First-principles data

CdLa2P2Te [P-6m2] by optB88-vdW -> atomic volume 35 Å³/atom